Calculated properties

When the F_O–Hf_Al pair in sapphire (alumina) (charge -1, spin 1/2, about C1 symmetry, nucleus: Hf with 5 O at 2.05 to 2.37 Å and 1 F at 2.11 Å, part of the defect and with the most spin) is calculated with r2SCAN on HSE06 geometries, the N↑ − N↓ in the atom's Voronoi cell is 0.499 electrons.
We ran RPBE//r2SCAN+rVV10 on the removal of one surface atom as SiF2(g) on F/Si(111), coverage 19.5 F nm⁻², adsorbed on the clean 2×2 adatom/rest-atom reconstruction (1.53 nm² cell) (remark: not checked against measurements; a rebuilt layer, which a real surface needn't reach; an upper bound) and found that its lowest removal energy found among the sites, with any ligands supplied by the surface is 1.12 eV.
We ran binary-encounter-Bethe (BEB) theory on G0W0 levels//ωB97X-D3(BJ) on gaseous NHEt (name: ethylaminyl radical) (remark: not checked against measurements) and found that its electron-impact TICS at 100 eV is 8.04 Å², its electron-impact TICS at 200 eV is 6.42 Å², its electron-impact TICS at 500 eV is 3.78 Å² and its electron-impact TICS at 1000 eV is 2.29 Å².
We ran LAK on r2SCAN geometries on an O atom (neighbours Zn at 1.96 Å (which has 5 O), Zn at 1.99 Å (4 O), Zn at 2.01 Å (4 O), In at 2.08 Å (4 O); 2.57 Å from the defect) at an O vacancy holding one H (charge -1; as H on metal; the missing O was bonded to 2 In and 1 Zn; nearest metals In at 1.7 Å, Zn at 1.8 Å, In at 2.6 Å, Zn at 2.8 Å and In at 3.0 Å) in a-InZnO (In:Zn = 1:5) (remark: such values missed their lab check; a learned potential made the glass; it may ionize in a larger cell; metals trap two of the electrons, and in HSE06 such forms are almost never as stable as charge +1) and found that its C_Q(¹⁷O) is 1.25 MHz and its η (EFG) is 0.03.
We ran harmonic transition-state theory on r2SCAN+rVV10//rev-vdW-DF2 on the reaction Ir(cyclo[CCHCHCHCH])* → Ir* + cyclo[CCHCHCHCH]* on Ir(111) (remark: the same calculation in rev-vdW-DF2 missed its lab check on barriers; an adsorbate's ring lies on the surface, and has nearly left its metal) and found that its lg(k_fwd/s⁻¹) at 200 °C is 1.6, its lg(k_fwd/s⁻¹) at 300 °C is 3.7 and its lg(k_fwd/s⁻¹) at 400 °C is 5.1.
When Ru(acac)2(CO)2* → Ru(acac)(CO)2* + acac* on Ru(10-15) with 4.1 CH3 nm⁻² preadsorbed (1.69 nm² cell, acac: acetylacetonate) is calculated with rev-vdW-DF2 (remark: this method missed its lab check on clean surfaces' barriers; any barrier to entering the layer is left out; DFT didn't follow the whole path), the E_a,app (from the gas-phase reactant) is -1.96 eV.
When W_Hf in polar orthorhombic hafnium oxide in No. 29 (net spin 0 μB at charge -4 and 1 μB at charge -5) is calculated with HISS (remark: one charge is never the lowest (negative U); an unsure charge correction; such values missed their lab check), the full width at half maximum of the emission band at 0 K for hole capture at charge -5 is 0.50 eV.
When one He atom in silicon-rich amorphous SiN:H containing 13 at.% hydrogen (modeled as Si52N56H16) is calculated with r2SCAN+rVV10 (remark: not checked against measurements; the glass is a bond-switching model), the gas permeation barrier, taken as the maximum insertion energy along the easiest path through the glass with respect to the free gas (median of 5 supercells) is 1.28 eV, the ZPE-corrected permeation barrier (highest point on the lowest-barrier path through the glass, relative to the free gas, median of 5 cells) is 1.36 eV, the median migration energy E_m of 5 model cells (deepest site to the peak of the lowest-barrier path across the glass) is 1.24 eV and the E_diff incl. ZPE (top of easiest path through the glass vs. lowest site, median of 5 cells) is 1.28 eV.
When [GeF(OH)(H2O)2] in aqueous solution (seesaw, singlet) is calculated with B3LYP-D4/C-PCM with no outer waters, the Ge–F bond distance is 1.852 angstrom, the Ge–O(hydroxide) bond distance is 1.861 angstrom, the min. Ge–water bond length is 2.470 angstrom and the maximum Ge–O(water) bond length is 2.491 angstrom.
We ran LAK on r2SCAN geometries on an O vacancy with one H 3.0 Å away (charge 0; as H on metal; the missing O was bonded to 1 In, 1 Ga and 1 Zn; the metals nearest to the vacant site are Zn at 1.7 Å, In at 2.1 Å, Ga at 2.5 Å, Zn at 3.2 Å and Zn at 3.5 Å) in amorphous InGaZnO4 quenched at 270 K/ps (remark: not checked against measurements; a learned potential made the glass; this form is never the stable one in HSE06) and found that its rms width of the whole ESR spectrum from In, Ga and H hyperfine coupling is 103.3 mT, its rms width of the whole ESR spectrum from In, Ga and H hyperfine coupling with the dominant nucleus omitted is 8.6 mT and its spin-density participation ratio normalised to a cell of about 170 atoms is 0.046.
We ran r²SCAN on AlSb (F-43m) with O on 6.25% of the Sb sites (1.1×10²¹ cm⁻³) (periodic array of neutral dopants, at the undoped r2SCAN+rVV10 lattice, site symmetry 3m, no spin-orbit coupling) (remark: not checked against measurements) and found that its percentage contribution of oxygen to the conduction band minimum (CBM) is 0.6 % and its CBM spin splitting (minority − majority) is 0.042 eV.
When B on Si's site next to interstitial Na in α-quartz SiO2 in P3221 (in its lowest form at each charge) is calculated with DD-r2SCAN (remark: not checked against measurements), the Ω_rel for q = +1 with E_F at the valence-band maximum is 7.4 Å3 and the trace of the relaxation volume tensor for q = +1, E_F at the CBM is 28.0 Å3.
When interstitial Pd inside the layer in free-standing monolayer 2H-MoSe2 is calculated with rev-vdW-DF2 (remark: the same atoms are lower as another defect; not checked against measurements), the neutral defect formation energy referenced to fcc Pd is 4.69 eV.
When Si_3≡Si• plus SH near the Si(001) interface with Al2O3 (0.9 Å into the Si from interface 1, the upper (001) face of Si against Al2O3) is calculated with r²SCAN (remark: one site in one model; the passivant also bonds to other atoms; this method missed its lab check), the S–H separation at charge state 0 is 1.348 angstrom, the S-H stretch harmonic vibrational frequency in the 0 charge state is 2563 1/cm, the S-H stretching-mode wavenumber including anharmonicity, charge state 0 is 2436 1/cm, the harmonic ω(S-D) at charge state 0 is 1840 1/cm and the anharmonic S-D LVM wavenumber, q = 0 is 1775 1/cm.
We ran GGA-PBEsol on Ru diffusion along the Rh(111)/Ta-terminated WC-type TaN(0001) coincidence interface (matched at 16:13 surface cells, rotated by 13.9°, TaN strained by 1.5% and 1.5%) (remark: the same calculation in r2SCAN missed its lab check; an idealized interface) and found that its [-101] diffusion activation energy, migration plus any defect formation is 3.31 eV and its [1-21] diffusion activation energy, migration plus any defect formation is 3.31 eV.
When copper (Cu) in No. 225 (in tension along [211], other stresses relaxed) is calculated with r²SCAN, the Young's modulus E in the linear elastic regime is 159 GPa.